formula	symmetry	system	method	remark	result
SmYCo	Immm, No. 71	-	PBEsol+DMFT	-	highest long-lived on-site d-electron moment in the paramagnetic (PM) phase 0.150 μ_B; largest instantaneous d-shell magnetic moment 1.424 μ_B; mass enhancement m*/m 1.146
V₂SSe₃	Pmm2, No. 25	-	PBEsol+DMFT	-	highest long-lived on-site d-electron moment in the paramagnetic (PM) phase 0.642 μ_B; largest instantaneous d-shell magnetic moment 1.882 μ_B; mass enhancement m*/m 1.651
HfVSeTe₃	Pm, No. 6	-	PBEsol+DMFT	-	highest long-lived on-site d-electron moment in the paramagnetic (PM) phase 1.526 μ_B; largest instantaneous d-shell magnetic moment 2.293 μ_B; mass enhancement m*/m 2.740
LuNi₅	P6/mmm, No. 191	+1% uniaxial strain along [0001]	PBEsol+DMFT	-	highest long-lived on-site d-electron moment in the paramagnetic (PM) phase 0.181 μ_B; largest instantaneous d-shell magnetic moment 1.033 μ_B; mass enhancement m*/m 1.769
Mn₃Si₂Te₆ (manganese silicon telluride)	P3̄1c, No. 163	at 4.5 GPa	PBEsol+DMFT	not the ground state	highest long-lived on-site d-electron moment in the paramagnetic (PM) phase 3.417 μ_B; largest instantaneous d-shell magnetic moment 3.585 μ_B
V7Ru	I4/mmm	-1.5% uniaxial strain along [001]	PBEsol+DMFT	-	highest long-lived on-site d-electron moment in the paramagnetic (PM) phase 0.321 μ_B; largest instantaneous d-shell magnetic moment 1.908 μ_B; mass enhancement m*/m 1.276
FeCuGa2	P4/mmm	+1.2% uniaxial strain along [001]	PBEsol+DMFT	-	highest long-lived on-site d-electron moment in the paramagnetic (PM) phase 1.099 μ_B; largest instantaneous d-shell magnetic moment 1.934 μ_B; mass enhancement m*/m 2.870
VGaO2	R-3m	-	PBEsol+DMFT	-	highest long-lived on-site d-electron moment in the paramagnetic (PM) phase 0.972 μ_B; largest instantaneous d-shell magnetic moment 1.872 μ_B; mass enhancement m*/m 2.403
Cd₂FeHgTe₄	Pmm2, No. 25	+1.5% uniaxial strain along [010]	PBEsol+DMFT	-	highest long-lived on-site d-electron moment in the paramagnetic (PM) phase 3.868 μ_B; largest instantaneous d-shell magnetic moment 3.892 μ_B
RhCoNi₂Ag₂	Cm, No. 8	-	PBEsol+DMFT	-	highest long-lived on-site d-electron moment in the paramagnetic (PM) phase 1.535 μ_B; largest instantaneous d-shell magnetic moment 1.851 μ_B; mass enhancement m*/m 3.869
Fe10SnGe	C2/m	-	PBEsol+DMFT	-	highest long-lived on-site d-electron moment in the paramagnetic (PM) phase 2.323 μ_B; largest instantaneous d-shell magnetic moment 2.604 μ_B
Mg₃ZnV₂O₈	R3̄m, No. 166	-	PBEsol+DMFT	-	highest long-lived on-site d-electron moment in the paramagnetic (PM) phase 0.978 μ_B; largest instantaneous d-shell magnetic moment 1.534 μ_B
NbO (niobium monoxide)	Pm3̄m, No. 221	+0.75% uniaxial strain along [111]	PBEsol+DMFT	-	highest long-lived on-site d-electron moment in the paramagnetic (PM) phase 0.099 μ_B; largest instantaneous d-shell magnetic moment 1.582 μ_B; mass enhancement m*/m 1.134
CoCuSn	I4mm, No. 107	at 8 GPa	PBEsol+DMFT	-	highest long-lived on-site d-electron moment in the paramagnetic (PM) phase 0.435 μ_B; largest instantaneous d-shell magnetic moment 1.381 μ_B; mass enhancement m*/m 1.814
Hf₄TiMo	Amm2, No. 38	at 2 GPa	PBEsol+DMFT	-	highest long-lived on-site d-electron moment in the paramagnetic (PM) phase 0.275 μ_B; largest instantaneous d-shell magnetic moment 1.697 μ_B; mass enhancement m*/m 1.097
Lu₂CuO₄	I4/mmm, No. 139	on the lattice of Gd2CuO4	PBEsol+DMFT	-	highest long-lived on-site d-electron moment in the paramagnetic (PM) phase 0.251 μ_B; largest instantaneous d-shell magnetic moment 0.804 μ_B; mass enhancement m*/m 2.173
Ca₂MgRu₂	Immm, No. 71	-	PBEsol+DMFT	-	highest long-lived on-site d-electron moment in the paramagnetic (PM) phase 0.078 μ_B; largest instantaneous d-shell magnetic moment 1.348 μ_B; mass enhancement m*/m 1.134
Be₈CoIrAl₂	P4̄m2, No. 115	-1% uniaxial strain along [100]	PBEsol+DMFT	-	highest long-lived on-site d-electron moment in the paramagnetic (PM) phase 0.000 μ_B; largest instantaneous d-shell magnetic moment 1.299 μ_B
Mn₃Co₄	I4/mmm, No. 139	-	PBEsol+DMFT	-	highest long-lived on-site d-electron moment in the paramagnetic (PM) phase 3.350 μ_B; largest instantaneous d-shell magnetic moment 3.556 μ_B
V₂TiZr₂N₅	R3m, No. 160	-1.5% uniaxial strain along [0001]	PBEsol+DMFT	-	highest long-lived on-site d-electron moment in the paramagnetic (PM) phase 1.543 μ_B; largest instantaneous d-shell magnetic moment 2.225 μ_B; mass enhancement m*/m 3.220
CuAl2-type iron distannide	-	-2.4% biaxial strain in the (001) plane, other dimensions held	PBEsol+DMFT	-	highest long-lived on-site d-electron moment in the paramagnetic (PM) phase 0.986 μ_B; largest instantaneous d-shell magnetic moment 1.903 μ_B; mass enhancement m*/m 2.603
SrNiSeO₆	P312, No. 149	on the lattice of SrNiTeO6	PBEsol+DMFT	-	highest long-lived on-site d-electron moment in the paramagnetic (PM) phase 0.000 μ_B; largest instantaneous d-shell magnetic moment 1.196 μ_B
Na2InFeO4	P2/m	-	PBEsol+DMFT	-	highest long-lived on-site d-electron moment in the paramagnetic (PM) phase 4.749 μ_B; largest instantaneous d-shell magnetic moment 4.772 μ_B
Mo₆AgSe₈	R3̄, No. 148	-	PBEsol+DMFT	-	highest long-lived on-site d-electron moment in the paramagnetic (PM) phase 0.156 μ_B; largest instantaneous d-shell magnetic moment 1.735 μ_B; mass enhancement m*/m 1.115
Rh₃VAs₄	Pm, No. 6	-	PBEsol+DMFT	-	highest long-lived on-site d-electron moment in the paramagnetic (PM) phase 1.079 μ_B; largest instantaneous d-shell magnetic moment 2.123 μ_B; mass enhancement m*/m 1.786
Fe₅Si	P6̄2m, No. 189	-	PBEsol+DMFT	-	highest long-lived on-site d-electron moment in the paramagnetic (PM) phase 0.784 μ_B; largest instantaneous d-shell magnetic moment 1.921 μ_B; mass enhancement m*/m 2.046
NbCo₂Si	Fm3̄m, No. 225	-	PBEsol+DMFT	-	highest long-lived on-site d-electron moment in the paramagnetic (PM) phase 0.533 μ_B; largest instantaneous d-shell magnetic moment 1.686 μ_B; mass enhancement m*/m 1.821
Co2Cu4AgMg	Pmm2	-	PBEsol+DMFT	-	highest long-lived on-site d-electron moment in the paramagnetic (PM) phase 1.294 μ_B; largest instantaneous d-shell magnetic moment 1.694 μ_B; mass enhancement m*/m 3.189
Ca₂Rh₃Pt	R3̄m, No. 166	at 7.5 GPa	PBEsol+DMFT	-	highest long-lived on-site d-electron moment in the paramagnetic (PM) phase 0.112 μ_B; largest instantaneous d-shell magnetic moment 1.157 μ_B; mass enhancement m*/m 1.194
CoRh₂Se₄	C2/m, No. 12	+5.4% shear strain between [001] and [010]	PBEsol+DMFT	-	highest long-lived on-site d-electron moment in the paramagnetic (PM) phase 0.504 μ_B; largest instantaneous d-shell magnetic moment 1.464 μ_B; mass enhancement m*/m 1.437
ScCu₃O₆	Cmmm, No. 65	-1.5% uniaxial strain along [010]	PBEsol+DMFT	-	highest long-lived on-site d-electron moment in the paramagnetic (PM) phase 0.395 μ_B; largest instantaneous d-shell magnetic moment 1.010 μ_B; mass enhancement m*/m 1.617
Co₂Ir₃NiAl₆	Pm, No. 6	-	PBEsol+DMFT	-	highest long-lived on-site d-electron moment in the paramagnetic (PM) phase 0.321 μ_B; largest instantaneous d-shell magnetic moment 1.349 μ_B; mass enhancement m*/m 1.428